Simulation summary

At the GAM level, Ga$_2$Cu$_4$MnHf (P4/mmm, No. 123) shows a mean density of states in a window of roughly ±0.4 eV centred on E$_F$ of 0.300 states/eV per atom, a DOS spin polarization near E$_F$ of 5.49 % and a largest atomic spin magnetic moment of 3.898 Bohr magnetons.
According to DFT (LDA), Ni$_2$B (Pnma, No. 62) has a mean density of states in a window of roughly ±0.4 eV centred on E$_F$ of 0.584 states/eV per atom.
At the HSE12s level, a (010)-oriented Sn$_2$Au$_3$Pd$_2$ surface (C2/m, No. 12) (t$_{film}$ = 7.0 Å) shows a WF of 4.34 eV.
According to DFT-HSE06, ilmenite-type MnNaCl$_3$ has a unit cell dimension a of 6.628 Å, a length of lattice vector c of 18.74 Å, a mass per unit volume of 2.575 g cm⁻³, a mean NN distance of 2.575 Å and a shortest interatomic distance of 2.530 Å. In the lab, it shows a = 6.591, c = 18.627 Å (ilmenite type, single crystal, single-crystal X-ray diffraction) and a density of 2.62 g/cm³ (ilmenite type, 293 K, immersion in toluene).
At the rVV10 level, Mn replacing Ge in GeAs$_2$Te$_4$ (R$\bar{3}$m, No. 166) (site fraction 1/4) (remark: doubtful) shows a ΔE$_{sub}$ of 0.23 eV.
According to DFT-PBEsol, ZrNa$_2$Se$_3$ (C2/m, No. 12) has a ΔH$_f$ of -1.30 eV per atom.
According to DFT-HSE06, the (110) surface of Ba4CuZn (P4/mmm) (11.3 Å film) (remark: doubtful: it includes the strain energy of another functional's geometry) has a γ$_{surf}$ of 0.34 J/m^2.
According to N12-SX, a (110)-oriented Cd$_2$OTe surface (I$\bar{4}$2d, No. 122) (t$_{film}$ = 6.1 Å) has a computed band gap of 1.73 eV.
According to DFT-PBEsol, Al replacing Mg in In$_2$Zr$_9$Mg (P4/mmm, No. 123) (site fraction 1/4) has a ΔE$_{sub}$ of -1.44 eV.
At the DFT-HSE06 level, Ge replacing Si in La$_2$CaSi$_2$ (P4/mbm, No. 127) (site fraction 1/12) shows a ΔE$_{sub}$ of -0.32 eV.
According to DFT-HSE06, a (010)-oriented Cu$_2$Ca$_3$O$_5$ surface (Immm, No. 71) (t$_{film}$ = 5.7 Å) has a computed band gap of 1.01 eV.
At the SG4 level, a (100)-oriented Ni$_6$SiS$_2$ surface (I4mm, No. 107) (t$_{film}$ = 3.5 Å) shows a mean density of states in a window of roughly ±0.2 eV centred on E$_F$ of 1.163 states/eV per atom.